interstitial O near the interface of Al2O3 on Al0.25Ga0.75N(0001), 5.4 Å into the Al0.25Ga0.75N from interface 2, the N face, (000-1), of Al0.25Ga0.75N against Al2O3, bonded to 2 Al + 2 Ga at charge +2, bonded to 2 Al + 1 N at charge 0, Fermi level at the VBM of Al0.25Ga0.75N, against O2 molecules by r2SCAN (remark: one site in one model; not checked against measurements) → ΔHf (q = 0) 0.91 eV
elementary step AlHCl2* → AlHCl* + Cl* on the Al/Cu-terminated θ-CuAl2(101) surface by harmonic transition-state theory on rev-vdW-DF2 (remark: this method missed its lab check on barriers) → log10(k1/s⁻¹), forward step, T = 200 °C 12.0, log10(k1/s⁻¹), forward step, T = 300 °C 12.2, log10(k1/s⁻¹), forward step, T = 400 °C 12.4, common logarithm of the rate constant of the back reaction in s⁻¹ per site, at 300 °C and unit coverages 11.2, common logarithm of the reaction probability per molecule striking the surface from the gas at 300 °C 0.0
amorphous In-Ga oxide (In:Ga = 1:2), Ga atom (bonded to 5 O; 2.41 Å from the defect) at an O vacancy holding two H (charge 0; as two H on metals; the missing O was bonded to 2 Ga; nearest metals Ga at 1.7 Å, Ga at 1.9 Å, Ga at 2.6 Å, In at 3.4 Å and In at 3.5 Å) by LAK on r2SCAN geometries (remark: such values missed their lab check; a learned potential made the glass; includes a lasting rearrangement of the glass) → ⁷¹Ga NMR quadrupolar coupling parameter C_Q 17.9 MHz
indium gallium zinc oxide InGaZnO4 (P2/m), N replacing O paired with Li replacing Zn, with its cations ordered, on the O site with 2 Ga + 2 Zn neighbours at a mean 2.03 Å, net spin 1 μB at charge +1 and 0 μB at charge 0 by HSE06 (remark: one charge is never the lowest (negative U); such energies were too low in their lab check) → vertical photoionisation energy for electron release from charge state 0 2.76 eV, vertical optical emission energy, defect to valence band, charge 0 before capture 0.26 eV
monoclinic HfO2(010) between TiN(001) electrodes, O atom (bonded to 3 Hf at 2.10 to 2.45 Å and 1 La at 2.29 Å; bonded to the added La; 3.2 Å into the monoclinic HfO2(010) from the electrode's outer plane) at La on Ti's site (1.0 Å outside the electrode's outer plane) in a stack by PBEsol ΔSCF on r2SCAN geometries (remark: atoms' shifts narrowly missed their lab check; one small model of the interface; the stack has a lower, rebuilt form; includes a wider rearrangement of the stack) → ΔEB(O 1s) relative to the same atom in the defect-free system 0.46 eV, O 1s initial-state shift referenced to the same atom without the defect 0.28 eV, final-state (screening) contribution to the O 1s binding energy shift relative to the same atom in the defect-free structure 0.18 eV
aqueous equilibrium [Ba(C6H5O7)(H2O)5]⁻ + 2 H2O ⇌ [Ba(C6H5O7)(OH)(H2O)6]²⁻ + H⁺, ligand, in any protonation state: citrate by LC-ωPBE-D3(BJ)/SMD//B3LYP-D4 with no outer waters and a literature proton hydration energy (remark: the same calculation in ωB97M-V/SMD missed its lab check; the method's mean absolute error on like measurements is 4.1 log units) → acidity constant pK_a at 25 °C 23.7
m-HfO2, Ta replacing Hf paired with Sn replacing Hf, net spin 1 μB at charge -2 and 2 μB at charge -3 by r2SCAN (remark: the pair isn't bound at some charges; one charge would lose its carrier to a band; such energies were too low in their lab check) → vertical photoionisation energy for electron release from charge state -3 0.58 eV
lead sulfide PbS (Fm-3m), (111) cleavage, cut between atomic planes 1.73 Å apart, with Pb outermost on one side and S on the other by r2SCAN → cleavage stress σ at an opening of 0.15 Å (unrelaxed) 4.99 GPa, cleavage stress σ at an opening of 0.3 Å (unrelaxed) 9.05 GPa, cleavage stress σ at an opening of 0.45 Å (unrelaxed) 12.1 GPa, cleavage stress σ at an opening of 0.6 Å (unrelaxed) 14.2 GPa, cleavage stress σ at an opening of 0.8 Å (unrelaxed) 15.8 GPa, cleavage stress σ at an opening of 0.95 Å (unrelaxed) 16.1 GPa
Ru(C3H9O3P)4H2 crystal (C3H9O3P: SMILES COP(OC)OC), molecular crystal, space group P-1, 6 formula units per primitive cell by r2SCAN+rVV10//rev-vdW-DF2 (remark: the same calculation in rev-vdW-DF2 missed its lab check on differences between like compounds) → vibrationless sublimation energy Δ_subE at 0 K 164.9 kJ/mol, ΔH_sub(298 K) estimated as ΔE_static − 2RT 159.9 kJ/mol
theta-Al2O3, Si replacing Al paired with Si replacing Al, charge -2, Cs symmetry, atom: the defect's Si with the shorter distance to its nearest O, with 3 O and 1 Si as neighbours by r2SCAN → on-site IFC along the stiffest principal axis (rest of the lattice fixed) 40.1 eV/Å², middle eigenvalue of the on-site force-constant matrix with all other atoms held fixed 33.8 eV/Å², minimum principal value of the onsite force-constant tensor Φii (all other atoms clamped) 33.1 eV/Å²
β-Si3N4, N vacancy paired with Hf replacing Si, in its lowest form at each charge by HSE06 (remark: not checked against measurements) → trace of the relaxation volume tensor for q = -1, EF at the VBM 8.6 Å3, relaxation volume at charge -1, Fermi level at the bottom of the conduction band 6.4 Å3, linear strain dependence of the formation energy under in-plane biaxial tension on (001), defect charge -1, Fermi level pinned at the valence band edge -231 meV/%, dE_f/dε for uniaxial stress ∥ [100] (ε > 0 in tension, q = -1, EF = E_VBM, min. over orientations) -126 meV/%, max. dE_f/dε over orientations (uniaxial stress ∥ [100], tensile ε > 0, q = -1, EF = E_VBM) -34 meV/%
non-crystalline Ga-Zn oxide of metal composition Ga:Zn = 5:1, O atom (bonded to 3 Ga at 1.85 to 1.91 Å), defect-free, quenched sample 8 by r2SCAN with semicore states (remark: such values missed their lab check; a learned potential made the glass) → ¹⁷O QCC (C_Q) 6.41 MHz
HfSiO4/Si(001), Si atom (bonded to 1 O at 1.67 Å, 2 Si at 2.36 to 2.37 Å and 1 Hf at 2.79 Å; 1.3 Å from the defect's centre; 0.4 Å into the Si from the interface) at an O vacancy (charge 0; 0.4 Å into the amorphous HfSiO4 from the interface) in a stack by HSE06 ΔSCF (remark: atoms' shifts narrowly missed their lab check; one small model of the interface; the frozen core made Si's shifts 12% too large in test molecules) → ΔEB(Si 2p) relative to the same atom in the defect-free system -1.04 eV
Y2O3(111) (bixbyite, hydroxylated, bridging OH: 3.1 nm⁻²), C atom (in C5H7O2; bonded to H and 2 C) of reacted acetylacetone (enol) (split into C5H7O2 (on Y) and H (on O)), coverage 0.52 per nm² by r2SCAN ΔSCF on r2SCAN+rVV10 geometries (remark: not checked against measurements; other products may be lower) → C 1s binding energy shift relative to C bonded to H and 2 C in gas-phase acetylacetone -1.55 eV, initial-state part of the C 1s shift (relative to C bonded to H and 2 C in gaseous Hacac) -0.41 eV, final-state (screening) part of the C 1s shift (relative to C bonded to H and 2 C in gaseous Hacac) -1.14 eV
rutile TiO2 (P42/mnm), vacancy of Ti, net spin 1 μB at charge -3 and 0 μB at charge -4 by HSE06 (remark: one charge is never the lowest (negative U); an unsure charge correction; depends on the cell's size; such barriers missed their lab check, and real ones can be far lower) → classical barrier to electron trapping by the defect in charge state -3, from configuration-coordinate curves 0.43 eV
bixbyite In2O3 (Ia-3), N replacing O paired with N replacing O, charge +2, spin 1, about C2 symmetry, nucleus: In with 6 O at 2.12 to 2.23 Å, 4.83 Å from the atom with the most spin, mean of 2 alike by PBEsol on HSE06 geometries (remark: the sign means little, as η is near 1) → e²Qq/h of ¹¹⁵In -102 MHz